Calculated properties

Within DFT-PBEsol, Ag2HgO2 in I4/mmm, tetragonal (keeping the K2HgO2 lattice) is found to have a calculated band gap of 0.00 eV.